r2SCAN+rVV10 run on CrNbSe4 in No. 10 finished: NN Cr–Se separation = 2.52 Å, NN Nb–Se separation = 2.57 Å